r2SCAN+rVV10 with HSE06 band edges gives I4₁/amd HfSiO₄(101) covered by C2/m CuAl(112̄) (remark: this method failed a lab check: a barrier's change between two metals on one substrate) an electron barrier of 2.58 eV and a hole barrier of 4.71 eV.
r2SCAN with HSE06 band edges gives PdZn on Ge(110) (remark: this method failed its lab check) an electron barrier of 0.53 eV and a hole barrier of 0.12 eV.
r2SCAN+rVV10 with HSE06 band edges predicts that Tl(0001)/Na₂O(111) (antifluorite type) has an electron barrier of 1.61 eV.
r2SCAN+rVV10 with HSE06 band edges predicts that monolayer HfS2 on Sn(101) (remark: this method failed a lab check: a barrier's change between two contacts, against spectra) has an electron barrier of 0.294 eV and a hole barrier of 1.759 eV.